r2SCAN predicts that F6LiRbRu (No. 149) has a lattice constant a of 5.266 Å, a c lattice constant of 6.125 Å, a calculated density of 3.470 g/cm^3, an average nearest-neighbor distance ⟨d_NN⟩ of 2.036 Å and a closest atom–atom distance of 1.929 Å.